DFT results

Within r2SCAN+rVV10, C₁₂H₂₂Au₂Cl₆F₄P₂ (C2/m) is found to have an electrons per atom (filled shells, H 1s) of 0.8, a band centre from the valence band top (filled shells, H 1s) of -5.12 eV, an electrons per atom (filled shells, Cl 3p) of 5.3, a band centre from the valence band top (filled shells, Cl 3p) of -1.86 eV, an electrons per atom (filled shells, F 2p) of 5.3 and a band centre from the valence band top (filled shells, F 2p) of -5.75 eV.

C24H16Mo3N4O9 (C2) was studied in r2SCAN+rVV10, where its electrons per atom (filled shells, C 2p) equals 2.8, its band centre from the valence band top (filled shells, C 2p) equals -4.80 eV, its electrons per atom (filled shells, O 2p) equals 4.7 and its band centre from the valence band top (filled shells, O 2p) equals -2.57 eV.

Within r2SCAN+rVV10, CsPbScI6 (P312) is found to have an electrons per atom (filled shells, I 5p) of 5.4 and a band centre from the valence band top (filled shells, I 5p) of -1.34 eV.

Within r2SCAN+rVV10, ordered Rb₀.₅Li₀.₅PbI₃ (R3) is found to have an electrons per atom (filled shells, Rb 4p) of 6.0, a band centre from the valence band top (filled shells, Rb 4p) of -10.13 eV, an electrons per atom (filled shells, Pb 6s) of 2.0, a band centre from the valence band top (filled shells, Pb 6s) of -7.10 eV, an electrons per atom (filled shells, Pb 6p) of 1.6 and an electrons per atom (filled shells, I 5p) of 5.4.

Within r2SCAN+rVV10, Ag1 Bi4 Y2 (P4̄m2) is found to have an electrons per atom (filled shells, Y 4d) of 2.1, a band centre from the Fermi level (filled shells, Y 4d) of -2.17 eV, an electrons per atom (filled shells, Ag 4d) of 9.8, a band centre from the Fermi level (filled shells, Ag 4d) of -5.38 eV, an electrons per atom (filled shells, Bi 6s) of 1.7 and a band centre from the Fermi level (filled shells, Bi 6s) of -10.90 eV.

Within DFT-r2SCAN, Ga3 Nb2 Zr3 (P6₃/mcm) is found to have an electrons per atom (filled shells, Ga 4p) of 2.4 and a band centre from the Fermi level (filled shells, Ga 4p) of -1.99 eV.

Within DFT-r2SCAN, Tl5Zr2F13 (C2/m) is found to have an electrons per atom (filled shells, F 2p) of 5.6 and a band centre from the valence band top (filled shells, F 2p) of -2.71 eV.

Within r2SCAN+U, Ba₂FeCmO₆ (Fm3̄m) is found to have an electrons per atom (filled shells, Ba 5p) of 5.9, a band centre from the Fermi level (filled shells, Ba 5p) of -11.46 eV, an electrons per atom (filled shells, Fe 3d) of 5.6, a band centre from the Fermi level (filled shells, Fe 3d) of -6.31 eV, an electrons per atom (filled shells, Cm 6d) of 1.6 and a band centre from the Fermi level (filled shells, Cm 6d) of -3.56 eV.

MnNiRhSn (I-4m2) was studied in DFT-r2SCAN, where its electrons per atom (filled shells, Mn 3d) equals 5.6, its band centre from the Fermi level (filled shells, Mn 3d) equals -3.09 eV, its electrons per atom (filled shells, Ni 3d) equals 8.9, its band centre from the Fermi level (filled shells, Ni 3d) equals -2.19 eV, its electrons per atom (filled shells, Rh 4d) equals 8.5 and its band centre from the Fermi level (filled shells, Rh 4d) equals -2.92 eV.

As1 Bi1 Mn2 O6 (Pnma) was studied in r2SCAN+U, where its electrons per atom (filled shells, Bi 6s) equals 1.7, its band centre from the valence band top (filled shells, Bi 6s) equals -9.34 eV, its electrons per atom (filled shells, Bi 6p) equals 1.4, its band centre from the valence band top (filled shells, Bi 6p) equals -4.34 eV, its electrons per atom (filled shells, Mn 3d) equals 5.2 and its band centre from the valence band top (filled shells, Mn 3d) equals -2.68 eV.

Within r2SCAN+U, nickel pyrovanadate (P2₁/c) is found to have an electrons per atom (filled shells, Ni 3d) of 8.1, a band centre from the valence band top (filled shells, Ni 3d) of -2.47 eV, an electrons per atom (filled shells, V 3d) of 2.9, a band centre from the valence band top (filled shells, V 3d) of -3.52 eV, an electrons per atom (filled shells, O 2p) of 4.9 and a band centre from the valence band top (filled shells, O 2p) of -2.86 eV.

Zr6Ga2Al (P-62m) was studied in DFT-r2SCAN, where its electrons per atom (filled shells, Zr 4d) equals 3.0, its band centre from the Fermi level (filled shells, Zr 4d) equals -1.23 eV, its electrons per atom (filled shells, Ga 4s) equals 1.2, its band centre from the Fermi level (filled shells, Ga 4s) equals -6.34 eV, its electrons per atom (filled shells, Ga 4p) equals 2.5 and its band centre from the Fermi level (filled shells, Ga 4p) equals -1.79 eV.

Within r2SCAN+rVV10, Cl3 Cs1 K1 Li1 (Cmcm) is found to have an electrons per atom (filled shells, Cs 5p) of 6.0, a band centre from the valence band top (filled shells, Cs 5p) of -5.92 eV, an electrons per atom (filled shells, K 3p) of 6.0, a band centre from the valence band top (filled shells, K 3p) of -10.74 eV, an electrons per atom (filled shells, Cl 3p) of 5.8 and a band centre from the valence band top (filled shells, Cl 3p) of -0.66 eV.

Au2 Rh1 Ta1 (I4̄m2) was studied in DFT-r2SCAN, where its electrons per atom (filled shells, Ta 5d) equals 3.9, its band centre from the Fermi level (filled shells, Ta 5d) equals -3.38 eV, its electrons per atom (filled shells, Rh 4d) equals 8.4, its band centre from the Fermi level (filled shells, Rh 4d) equals -2.86 eV, its electrons per atom (filled shells, Au 5d) equals 9.5 and its band centre from the Fermi level (filled shells, Au 5d) equals -5.78 eV.

Within DFT-r2SCAN, Al1 Mg1 (I4₁/a) is found to have an electrons per atom (filled shells, Al 3p) of 3.0 and a band centre from the Fermi level (filled shells, Al 3p) of -2.99 eV.

Within DFT-r2SCAN, Ni2 Rh1 Si2 (C2/m) is found to have an electrons per atom (filled shells, Ni 3d) of 8.9, a band centre from the Fermi level (filled shells, Ni 3d) of -2.50 eV, an electrons per atom (filled shells, Rh 4d) of 8.4, a band centre from the Fermi level (filled shells, Rh 4d) of -3.12 eV, an electrons per atom (filled shells, Si 3p) of 2.9 and a band centre from the Fermi level (filled shells, Si 3p) of -4.89 eV.

Al2 Cr1 Cu1 Rh4 (P4/mmm) was studied in DFT-r2SCAN, where its electrons per atom (filled shells, Cr 3d) equals 4.8, its band centre from the Fermi level (filled shells, Cr 3d) equals -2.35 eV, its electrons per atom (filled shells, Rh 4d) equals 8.4, its band centre from the Fermi level (filled shells, Rh 4d) equals -2.88 eV, its electrons per atom (filled shells, Cu 3d) equals 9.7 and its band centre from the Fermi level (filled shells, Cu 3d) equals -2.34 eV.

Mn1 O6 Sc1 Tl2 (P1) was studied in DFT-r2SCAN, where its electrons per atom (filled shells, Tl 6s) equals 0.8, its band centre from the valence band top (filled shells, Tl 6s) equals -6.48 eV, its electrons per atom (filled shells, Tl 6p) equals 0.7, its band centre from the valence band top (filled shells, Tl 6p) equals -4.19 eV, its electrons per atom (filled shells, Mn 3d) equals 4.9 and its band centre from the valence band top (filled shells, Mn 3d) equals -3.13 eV.

C₉H₁₃Cl₂N₃O (P1̄) was studied in r2SCAN+rVV10, where its electrons per atom (filled shells, N 2p) equals 3.5, its band centre from the valence band top (filled shells, N 2p) equals -7.15 eV, its electrons per atom (filled shells, Cl 3p) equals 5.7 and its band centre from the valence band top (filled shells, Cl 3p) equals -1.25 eV.

Mn1 O9 Se3 (Cc) was studied in r2SCAN+U, where its electrons per atom (filled shells, Mn 3d) equals 5.1, its band centre from the valence band top (filled shells, Mn 3d) equals -1.84 eV, its electrons per atom (filled shells, Se 4p) equals 1.7, its band centre from the valence band top (filled shells, Se 4p) equals -5.85 eV, its electrons per atom (filled shells, O 2p) equals 4.8 and its band centre from the valence band top (filled shells, O 2p) equals -3.32 eV.

Au1 Bi3 Ni1 (C2/m) was studied in DFT-r2SCAN, where its electrons per atom (filled shells, Ni 3d) equals 8.9, its band centre from the Fermi level (filled shells, Ni 3d) equals -1.99 eV, its electrons per atom (filled shells, Au 5d) equals 9.7, its band centre from the Fermi level (filled shells, Au 5d) equals -4.47 eV, its electrons per atom (filled shells, Bi 6s) equals 1.9 and its band centre from the Fermi level (filled shells, Bi 6s) equals -11.00 eV.

C10H12N4OS (P-1) was studied in r2SCAN+rVV10, where its electrons per atom (filled shells, C 2p) equals 2.7, its band centre from the valence band top (filled shells, C 2p) equals -5.30 eV, its electrons per atom (filled shells, H 1s) equals 0.6, its band centre from the valence band top (filled shells, H 1s) equals -6.10 eV, its electrons per atom (filled shells, O 2p) equals 4.2 and its band centre from the valence band top (filled shells, O 2p) equals -5.08 eV.

Cu2 Gd2 In1 (P4/mbm) was studied in DFT-r2SCAN, where its electrons per atom (filled shells, Gd 5d) equals 2.3, its band centre from the Fermi level (filled shells, Gd 5d) equals -2.15 eV, its electrons per atom (filled shells, Gd 4f) equals 7.0, its band centre from the Fermi level (filled shells, Gd 4f) equals -5.41 eV, its electrons per atom (filled shells, Cu 3d) equals 9.7 and its band centre from the Fermi level (filled shells, Cu 3d) equals -3.31 eV.

Mn2 Pd9 Te1 (P4/mmm) was studied in DFT-r2SCAN, where its electrons per atom (filled shells, Mn 3d) equals 5.4, its band centre from the Fermi level (filled shells, Mn 3d) equals -2.95 eV, its electrons per atom (filled shells, Pd 4d) equals 9.4, its band centre from the Fermi level (filled shells, Pd 4d) equals -2.71 eV, its electrons per atom (filled shells, Te 5s) equals 1.8 and its band centre from the Fermi level (filled shells, Te 5s) equals -12.37 eV.